crystal	space group	case	method	remark	work function φ [eV]
Hf₂SSe₂Te	Cm, #8	nanosheet, N = 2 layers	rev-vdW-DF2	-	5.07
triiron aluminide	-	(110) thin film, thickness ≈ 8 Å, Li substituted for the outermost Fe	PBE	-	3.42
NbWS₄	Cm, #8	nanosheet, N = 2 layers	LDA	-	6.18
MoSiC₂	P3m1, #156	(112̄0) slab, 7.7 Å slab	r²SCAN+rVV10	-	4.65
CoPd	P3̄m1, #164	(101̄0) slab, 9.1 Å slab	r2SCAN	-	4.89
FeCo₂Pt₃	C2/m, #12	(010) slab, 7.6 Å slab	WC	-	4.80
anti-ThCr2Si2-type La₂BiO₂	-	(101) slab, 11.6 Å slab	PBE	-	1.72
CrAu₄	I4/m, #87	(110) slab, 4.6 Å slab	PBE	-	5.09
CdSb₄	P2₁/c, #14	(001) slab, 9.1 Å slab	RPBE	-	4.47
tetragonal hafnium dihydride	-	(100) slab, 5.2 Å slab	PBEsol	-	2.77
ScNb₂VB₄	Amm2, #38	(010) slab, 6.6 Å slab	PBE	-	3.83
NiCu₂Al₃	P3̄m1, #164	(101̄0) slab, 10.7 Å slab	PBE	-	4.51
RuCoSi₂	P4/mmm, #123	(110) slab, 8.2 Å slab	PBE	-	4.70
Ni₂Cu₃	R3̄m, #166	(101̄1) slab, 4.3 Å slab	PBE	-	4.78
Mo₂Cr	I4/mmm, #139	(110) slab, 10.9 Å slab	PBE	doubtful	4.52
Ru₂Ir	P3̄m1, #164	(0001) slab, 13.2 Å slab	optB88-vdW	-	5.43